DFT results

Formula  System  Method  Remark  Result
bare Ir(111) surface  ordered monolayer of the phosphonic acid C6H6F9O3P (R-PO(OH)2 → RPO3H* + ½ H2, R = 1H,1H,2H,2H-perfluorohexyl), surface density 3.14 molecules per nm², 2 in each cell  BEEF-vdW on rev-vdW-DF2 geometries  not checked against measurements  work function of the uncoated surface 5.72 eV
amorphous In-Ga oxide (In:Ga = 3:1)  metal with a share of the trapped electrons at an O vacancy (charge 0)  r2SCAN meta-GGA  such values missed their lab check, which had only other elements; a learned potential made the glass; most sites may ionize in a larger cell; some sites aren't minima in HSE06; some sites include a lasting rearrangement of the glass  size of the quadrupole coupling C_Q of ¹¹⁵In (mean over 36 sites where that is In) 213 MHz; size of the quadrupole coupling C_Q of ¹¹⁵In (lowest of 36 sites where that is In) 87 MHz; size of the quadrupole coupling C_Q of ¹¹⁵In (highest of 36 sites where that is In) 392 MHz; scatter (1σ) of the size of the quadrupole coupling C_Q of ¹¹⁵In (over 36 sites where that is In) 70 MHz; size of the quadrupole coupling C_Q of ¹¹⁵In (mean over the 5 sites where it's bonded to 3 O) 300 MHz; size of the quadrupole coupling C_Q of ¹¹⁵In (mean over the 17 sites where it's bonded to 4 O) 202 MHz